Calculated properties

compound & case & theory & mean Cd-S bond length [Å] & shortest intermolecular S-H contact [Å] & shortest intermolecular C-H contact [Å] & shortest intermolecular S-C contact [Å] & shortest intermolecular Cd-C contact [Å] \\
\hline
solid Cd2(S2CNEt2)4 & molecular crystal, space group P21/c, 2 formula units per primitive cell & rev-vdW-DF2 & 2.652 & 2.71 & 2.66 & 3.60 & 3.87 \\